DFT results

monoclinic F6Ga2Mn in C2/c, #15 / HSE06 hybrid DFT / calculated minimum vertical gap between the valence and conduction bands: 5.38 eV
tetragonal AlB2Mn5Ta2 in P4/mbm, #127 / r2SCAN meta-GGA / slope of ln(magnetic moment) vs. ln(volume): 2.11 / bulk modulus −V(∂P/∂V): 187 GPa
monoclinic Na3NbO4 in C2/m, #12 / r2SCAN meta-GGA / G-modulus: 49.8 GPa / Young's modulus of elasticity: 122 GPa / Poisson's ratio ν: 0.23 / crystallographic density D_x: 3.87 g cm⁻³ / bulk modulus −V(∂P/∂V): 74.8 GPa / universal anisotropy factor A_U: 0.38 [experiment: density = 3.84 g/cm³ (monoclinic)]
rhombohedral Na3Sb3Se8U in R-3m, #166 / r²SCAN+rVV10 / avg. Bader vol. (Na): 9.7 Å^3 / avg. Bader vol. (U): 20.8 Å^3 / avg. Bader vol. (Sb): 22.0 Å^3 / avg. Bader vol. (Se): 36.2 Å^3
hexagonal Mo3Se3Tl in P63/m, #176 / r2SCAN meta-GGA / elastic constant C11: 42.0 GPa / elastic constant C12: 22.7 GPa / elastic constant C13: 19.4 GPa / elastic constant C33: 240 GPa / elastic constant C44: 17.4 GPa
monoclinic Ag2AsNi2O6 in C2/m, #12 / r²SCAN+U / Ag local moment: -0.10 μ_B / Ni local moment: 1.56 μ_B
cubic CaPt4Sn in F-43m, #216 / r2SCAN meta-GGA / Pt 5d PDOS per atom integrated over occupied states: 9.1 / normalized first moment of the occupied Pt 5d projected density of states about E_F: -3.34 eV / Sn 5s PDOS per atom integrated over occupied states: 1.7 / normalized first moment of the occupied Sn 5s projected density of states about E_F: -7.04 eV / Sn 5p PDOS per atom integrated over occupied states: 2.5 / normalized first moment of the occupied Sn 5p projected density of states about E_F: -4.23 eV
NbNiZn2 in P4/mmm / r2SCAN meta-GGA / volume-normalized absorption cross section of a small nanosphere in water (400–700 nm): 14 μm²/μm³ / volume-normalized absorption cross section of a small nanosphere in water (700–1350 nm): 7.1 μm²/μm³
Zr3Cu2Si4 in C2/m / r2SCAN meta-GGA / d_NN(Cu–Si): 2.27 Å / d_NN(Zr–Si): 2.70 Å
CaMg14Ti in P-6m2 / r2SCAN meta-GGA / Ti 3d PDOS per atom integrated over occupied states: 3.3 / normalized first moment of the occupied Ti 3d projected density of states about E_F: -0.79 eV
tetragonal Br2Cl4NpRb2 in I4/mmm, #139 / r²SCAN+U / ΔE_hull: 7 meV per atom / crystallographic density D_x: 3.90 g cm⁻³
orthorhombic NiRh5Sc6 in Immm, #71 / r2SCAN meta-GGA / volume-normalized absorption cross section of a small nanosphere in water (400–700 nm): 22 μm²/μm³ / volume-normalized absorption cross section of a small nanosphere in water (700–1350 nm): 6.3 μm²/μm³